| crystal | space group | method | remark | formation energy referenced to the Im3̄m phases of Hf₄Ni₇Ge₆ and Zr₄Ni₇Ge₆ [meV atom⁻¹] |
|---|---|---|---|---|
| HfZr3Ni7Ge6 | R-3m | r2SCAN | doubtful: it includes the strain energy of another functional's geometry | -0.812 |